r2SCAN meta-GGA run on ZnS in F-43m, Li_Zn at the ISF on the (111) plane, charge state -1 finished: Bader charge of Li at the site nearest the fault plane = 0.88 e, distance between lithium and its closest atom, for Li on the site nearest the fault plane = 2.369 Å, net atomic charge of Li from Bader analysis, far from the fault = 0.88 e, nearest-neighbor distance of Li far from the fault = 2.362 Å
r2SCAN with a full core hole run on amorphous 1:3:6 indium-gallium-zinc oxide, O atom (neighbours Ga at 1.79 Å (which has 4 O), Zn at 1.91 Å (4 O), Zn at 1.94 Å (4 O)), no defects, quench #6, broadening = 1 eV, energy calibrated to expt. ZnO peak (remark: not checked against measurements; a learned potential made the glass) finished: peak photoabsorption cross section in the single-peaked O K-edge spectrum = 1.20 Mb
r2SCAN+rVV10 run on ferroelectric Pca2_1 ZrO2(001) film sandwiched between Mo(110) electrodes under short-circuit conditions, 8 cation planes thick, bcc Mo strained to fit the film, abrupt single-domain model, polarization counted from cubic fluorite, with 1/2 F added for each outermost cation at its top interface, polarized toward the top interface, planes counted from the interface that the polarization points away from (remark: not checked against measurements) finished: out-of-plane polar cation–anion displacement δz in cation plane 2 = 0.28 Å, out-of-plane polar cation–anion displacement δz in cation plane 3 = 0.29 Å, out-of-plane polar cation–anion displacement δz in cation plane 4 = 0.29 Å, out-of-plane polar cation–anion displacement δz in cation plane 5 = 0.29 Å, out-of-plane polar cation–anion displacement δz in cation plane 6 = 0.30 Å, out-of-plane polar cation–anion displacement δz in cation plane 7 = 0.29 Å
optB88-vdW//rev-vdW-DF2 run on reaction AlH3F* + ZrF3* → ZrHF3* + AlH2F* on D0₂₃-structured ZrAl3(110) with Al termination (remark: this method puts whole depositions too far uphill) finished: ΔE of reaction with adsorbates at infinite separation = -0.84 eV
r2SCAN-D4/SMD//B3LYP-D4 run on aqueous cleavage of the Ge-Si bond of Ge(OH)-Si at a corner of a ten-atom cage cut from silicon and capped with H, as on a (111) face, with Si elsewhere (a cluster model of SiGe) by water, 3 additional explicit water molecules, pure water, direct pathway without an adduct (remark: this method missed its lab check; the change with temperature is unreliable; ωB97M-V's barriers for Ge and SiGe are far above those from measured etch rates) finished: log10 of the Eyring rate constant per bond (s⁻¹) in pure water at 80 °C = -9.5, log10 of the Eyring rate constant per bond (s⁻¹) in pure water at 160 °C = -6.9
G0W0@ωB97X-D3(BJ)//ωB97X-D3(BJ) run on gaseous MgCl(OtBu), name: (tert-butoxo)chloromagnesium finished: BE of occupied level 1 (levels counted from the highest, degeneracies grouped) = 9.9 eV
PBEsol on HSE06 geometries run on baddeleyite-type HfO2, Mg incorporated on the Hf sublattice adjacent to N incorporated on the O sublattice, charge 0, spin 1/2, on the O site with 3 Hf at a mean 2.08 Å, about C1 symmetry, nucleus: O with 3 Hf at 2.03 to 2.12 Å, 2.63 Å from the atom with the most spin finished: isotropic hyperfine parameter a for ¹⁷O = -12.6 MHz, anisotropic ¹⁷O hyperfine coupling constant b (A∥ = a + 2b) = -7.88 MHz, ¹⁷O quadrupole coupling constant = -0.53 MHz, spin density integrated over the atom's Voronoi cell = 0.050 electrons
HISS run on O on N's site with added H near the interface of Al2SiO5 on GaN(0001), distance from interface 1 4.1 Å, within GaN, (0001) Ga-face in contact with Al2SiO5 (remark: one site in one model; its depth differs with its charge; not checked against measurements) finished: energy of reaction for passivation, with the atomic chemical potential fixed by H2 molecules and EF at the centre of the GaN band gap (negative if energy is released) = 0.60 eV
r2SCAN on PBEsol geometries run on NiAl in Pm-3m, randomly distributed Mo_Ni substitutional defects, 12% of Ni sites, equivalent to 6.1 per 100 total lattice sites finished: N(EF) = 0.44 states/(eV atom)
PBE0-D3(BJ)/SMD//B3LYP-D4 with no outer waters run on aqueous conversion of [Sc(C6H4O2)(H2O)4]⁺ (octahedral, singlet, ligand bound by 2 phenolic O) to [Sc(C6H4O2)(H2O)5]⁺ (pentagonal bipyramidal, singlet, ligand bound by 2 phenolic O), balanced by liquid water; ligand, in any protonation state: catecholate (remark: not checked against measurements) finished: standard Gibbs free energy change at 25 °C = 10.2 kJ mol⁻¹
r2SCAN meta-GGA run on MoC (0001) in P-6m2, WC structure type, 16.9 Å relaxed slab, surface cell 1×1, cleavage spacing 1.41 Å, Mo/C terminated faces, at the C-terminated surface the outermost C atom finished: out-of-plane displacement Δz from the bulk site (positive outward) = -0.27 Å, in-plane shift Δr∥ from the bulk lattice site = 0.00 Å, net Bader charge = -0.80 e, d_min(C-Mo) = 1.995 Å
ωB97M-V/SMD//B3LYP-D4 with no outer waters run on the aqueous equilibrium [Ni(H2O)6]²⁺ + C6H18N4 ⇌ [Ni(C6H18N4)(H2O)2]²⁺ + 4 H2O, ligand, in any protonation state: triethylenetetramine (remark: this method missed its lab check; the method's mean absolute error on like measurements is 9.3 log units) finished: log stability constant (log₁₀ K) at 25 °C = 27.6, ΔG°_rxn(25 °C) = -157.4 kJ mol⁻¹
B3LYP-D4/C-PCM with no outer waters run on TeO2F2²⁻ ion in water solution, seesaw, S = 0 finished: interatomic distance between bonded tellurium and fluorine atoms = 2.161 Å, d(Te–O_oxo) = 1.873 Å
TASK on r2SCAN geometries run on GaAlAs2 (P-4m2) with O on 6.25% of the As sites (1.4×10²¹ cm⁻³), ordered alloy, periodic array of neutral dopants, at the undoped r2SCAN lattice, site symmetry mm2, no spin-orbit coupling (remark: not checked against measurements; another form is close in energy, and other methods may prefer it) finished: Ec(Γ) − E_CBM in the undoped host = 0.159 eV, Ec(0.94 of Γ→M) − E_CBM in the undoped host = 0.352 eV
r2SCAN meta-GGA run on rocksalt MgO, Pd incorporated on the Mg sublattice, charge state +2 (remark: such values missed their lab check, which had only other elements; the frozen core may make Mg's shifts 10 to 20% too large) finished: initial-state Mg 2p core-level shift (CLS) in binding energy vs. pristine bulk, mean over 9 atoms 3.0 Å from the defect centre = 0.82 eV
LAK on r2SCAN geometries run on amorphous In-Ga-Zn oxide (In:Ga:Zn = 1:1:4), Zn atom (bonded to 5 O; 2.80 Å from the defect) at an O vacancy holding two H (charge +2; as one H on metal and a hydroxyl; the missing O was bonded to 2 In and 2 Zn; nearest metals In at 1.9 Å, Zn at 2.1 Å, Zn at 2.2 Å, Ga at 3.1 Å and In at 3.2 Å) (remark: such values missed their lab check; a learned potential made the glass) finished: C_Q (e²qQ/h) of ⁶⁷Zn = -31.8 MHz